When dissociative electron capture by gaseous SiHCl2Br to give SiHClBr⁻ and atomic chlorine is calculated with CCSD(T)//ωB97X-D3(BJ) (remark: not checked against measurements), the thermochemical threshold energy at 0 K is 2.20 eV.